Computed values

Crystal & Symmetry & System & Theory & Remark & Result \\
\hline
Nb₃O₅ & Cc & - & DFT-HSE06 & - & electronic dielectric constant 12.4; refraction index 3.52; double refraction 0.922; reflectance in the transparent region below the gap 0.311; α_el 17.9 Å³ per formula unit \\
LiAlSe₂ & Pna2₁ & - & DFT-r2SCAN & - & phonon frequency ω of the mode with the highest Raman intensity 165 cm⁻¹; area percentage of the strongest Raman peak 49; scattering efficiency of the strongest Raman-active phonon 300 ×10⁻⁹ per cm per sr; Raman efficiency summed over all modes 610 ×10⁻⁹ per cm per sr; average electronic contribution to the dielectric constant 4.55 \\
Cu₃Mg₂SbO₆ & R3̄c & 600 K & DFT-r2SCAN & - & median phonon MFP for thermal transport 24 nm; median heat-carrier speed 2.9 km s⁻¹; median lifetime of heat-carrying phonons 6.0 ps \\
BaMg₅Sb₄ & P3̄m1 & - & HSE06 + SOC & - & undoped conductivity σ divided by scattering time τ at 600 K 0.010 ×10¹⁸ per Ω m s; undoped conductivity σ divided by scattering time τ at 900 K 0.15 ×10¹⁸ per Ω m s \\
alpha-V₂O₅ & - & 300 K & r2SCAN+rVV10 & - & 3rd-order/2nd-order force ratio in percent for thermal displacements with classical statistics 15; four-phonon scattering as a percentage of all scattering of heat-carrying phonons 13; percent of lattice heat conduction due to interband phonon tunneling 6 \\
3R-CaSi₂ & - & n-type conduction & r2SCAN + SOC & The undoped crystal's own electrons and holes change the coefficient by 10 μV/K or more up to 10²¹ per cm³ at 300 K, up to 10²¹ at 600 K and up to 10²¹ at 900 K, and the second set's often at heavier doping and lower temperature too. Those values hang on the overlap, and on giving electrons and holes the same relaxation time. r2SCAN can close a real gap & Seebeck coefficient α for a doping density of 1e+18/cm³ at 900 K -61 μV K⁻¹; Seebeck coefficient α for a doping density of 1e+19/cm³ at 900 K -61 μV K⁻¹; Seebeck coefficient α for a doping density of 1e+20/cm³ at 900 K -64 μV K⁻¹; Seebeck coefficient α for a doping density of 1e+21/cm³ at 900 K -73 μV K⁻¹ \\
Ag2HgSnSeS3 & Cm & holes & HSE06 + SOC & - & Seebeck coefficient α for a doping density of 1e+18/cm³ at 300 K 489 μV K⁻¹; Seebeck coefficient α for a doping density of 1e+19/cm³ at 300 K 295 μV K⁻¹; Seebeck coefficient α for a doping density of 1e+20/cm³ at 300 K 137 μV K⁻¹; Seebeck coefficient α for a doping density of 1e+21/cm³ at 300 K 75 μV K⁻¹ \\
orthorhombic LiGaS₂ & - & - & DFT-r2SCAN & - & elastic constant C44 24.9 GPa; elastic constant C55 19.3 GPa; elastic constant C66 27.1 GPa \\
CaNi₄O₈ & R3̄m & - & r2SCAN+U and HSE06 & - & strongest IR peak position 537 cm⁻¹; I_IR of the strongest band 3158 km/mol; total intensity of the IR-active modes 7400 km/mol; maximum polar-mode LO frequency ω_LO 677 cm⁻¹ \\
MgAl2GeN4 & I-42m & - & DFT-r2SCAN & - & average on-site IFC (Mg) 209 N/m; average on-site IFC (Al) 334 N/m; average on-site IFC (Ge) 455 N/m; average on-site IFC (N) 324 N/m \\
AgCuAl₂Te₄ & I4̄ & - & r2SCAN+rVV10 & - & √⟨u_c²⟩ of Te at 298 K 0.112 Å; √⟨u_⊥c²⟩ of Te at 298 K 0.110 Å \\
BiFe2InO6 & R3 & at 300 K & r2SCAN+U & - & lattice thermal conductivity along the a axis within a single 100 nm grain 2.9 W m⁻¹ K⁻¹; b-axis lattice thermal conductivity of a single 100 nm grain 2.9 W m⁻¹ K⁻¹; intragranular κ_lat along the c axis (grain size 100 nm) 2.4 W m⁻¹ K⁻¹ \\
CaFeF₅ & P2₁/c & 300 K & r2SCAN+U & - & phonon frequency below which 50% of the heat is carried for a grain size of 100 nm 70 cm⁻¹; phonon frequency below which 90% of the heat is carried for a grain size of 100 nm 355 cm⁻¹ \\
Cd2Ge2As3P & C2 & - & r2SCAN+rVV10 and r2SCAN & - & longitudinal e_max 0.07 C/m2; maximum longitudinal piezoelectric strain constant 0.7 pC/N; largest shear piezoelectric modulus d 3.1 pC/N; absolute value of the hydrostatic piezoelectric charge coefficient 0.5 pC/N; largest longitudinal open-circuit electric field per unit uniaxial stress 5.2 mV m/N; max. coupling kt² 0.0 % \\
sinoite (Si₂ON₂) & - & 600 K & DFT-r2SCAN & - & 3rd-order/2nd-order force ratio in percent for thermal displacements with classical statistics 16; four-phonon scattering as a percentage of all scattering of heat-carrying phonons 11; percent of lattice heat conduction due to interband phonon tunneling 1 \\
Cu₂MoO₄ & Fddd & p-type carriers & HSE06 + SOC & - & max. power factor/τ (T = 300 K) 4.9 ×10¹⁰ W/(m K² s); max. power factor/τ (T = 600 K) 12 ×10¹⁰ W/(m K² s); max. power factor/τ (T = 900 K) 19 ×10¹⁰ W/(m K² s) \\